{"formula": "Au4InSnSb2", "sg": "Fmmm", "xc": "DFT-HSE06", "DOS within ~0.4 eV of E_F [states/eV per atom]": 0.376}
{"formula": "Pt2In3", "sg": "P-3m1", "case": "Mo incorporated on the In sublattice (6-fold site), on 1 of 18 sublattice sites", "xc": "r2SCAN+D3(BJ)", "remark": "doubtful: it includes the strain energy of another functional's geometry", "substitutional energy [eV]": 2.4}
{"formula": "σ-Ni2P2O7", "sg": "P2_1/c", "xc": "DFT-PBEsol", "remark": "not the ground state", "largest atomic spin magnetic moment [μB]": 1.625}
{"formula": "Ba2MnB2O6", "sg": "C2/m", "case": "(010) surface, 8.0 Å film", "xc": "PBEsol+DMFT", "remark": "not the ground state", "largest long-lived d-shell local moment in the paramagnetic state [μB]": 4.860, "instantaneous d-shell moment (maximum over sites) [μB]": 4.874}
{"formula": "PtCu6Zn", "sg": "P4/mmm", "xc": "r2SCAN+SOC", "DOS within ~0.4 eV of E_F [states/eV per atom]": 0.271}
{"formula": "Ba3Zr2O6", "sg": "I4/mmm", "xc": "rSCAN", "remark": "doubtful: the average over energy may be far from the value at the Fermi level itself, and can even change the other way", "DOS within ~0.4 eV of E_F [states/eV per atom]": 0.188}
{"formula": "Co2AgAl3(110) slab", "sg": "P4/mmm", "case": "t_film = 4.0 Å", "xc": "MS-PBEl", "DOS within ~0.2 eV of E_F [states/eV per atom]": 0.432, "spin polarization near the Fermi level [%]": -12.45, "largest atomic spin magnetic moment [μB]": 1.155}
{"formula": "CaAlSiN3", "sg": "P2_1", "case": "neutral He in an interstitial position, 36-atom supercell, referenced to the pure elements", "xc": "DFT-PBEsol", "E_f [eV]": 1.5}
{"formula": "MgHg2Te3", "sg": "Cc", "case": "(010) surface, 6.9 Å film", "xc": "DFT-r2SCAN", "electron affinity [eV]": 3.7}
{"formula": "CoIrAl2O8", "sg": "Immm", "xc": "r2SCAN+rVV10", "heat of formation [eV/atom]": -1.9}
{"formula": "Y2PdAuAl4(010) slab", "sg": "Amm2", "case": "t_film = 4.3 Å", "xc": "DFT-PBEsol", "vacuum work function [eV]": 4.0}
{"formula": "trirutile NiTa2O6(001) slab", "case": "t_film = 9.0 Å", "xc": "DFT-HSE06", "mean distance to the closest neighbouring atom [Å]": 1.875, "vertical distance between the film's topmost and bottommost nuclei [Å]": 8.393, "closest atom–atom distance [Å]": 1.853}